Computed values

r2SCAN meta-GGA run on Cd3SbI3 (Pm) finished: VRH shear modulus G = 5.87 GPa, E_Hill = 15.48 GPa, Poisson's ratio (Voigt–Reuss–Hill average) = 0.317, aggregate compressional wave velocity V_P = 2.142 km/s, shear sound speed (polycrystalline) = 1.108 km/s
r2SCAN meta-GGA run on Ti2Al3Co3 (R-3m, no. 166) finished: VRH shear modulus G = 96.82 GPa, E_Hill = 241.4 GPa, elastic tensor component C11 = 301.8 GPa, elastic tensor component C12 = 82.65 GPa, elastic tensor component C13 = 82.72 GPa, elastic tensor component C33 = 329.8 GPa
DFT (PBEsol) run on sodium zinc arsenate (NaZnAsO4) (I-4, no. 82) finished: VRH shear modulus G = 15.78 GPa, E_Hill = 40.89 GPa, elastic tensor component C11 = 69.86 GPa, elastic tensor component C12 = 31.01 GPa, elastic tensor component C13 = 30.57 GPa
PET-OMat-S (machine-learned potential) run on Zr4SiN5 (R-3m) finished: VRH shear modulus G = 125.4 GPa, E_Hill = 318.0 GPa, elastic tensor component C11 = 362.4 GPa, elastic tensor component C12 = 163.3 GPa, elastic tensor component C13 = 146.9 GPa, elastic tensor component C33 = 415.0 GPa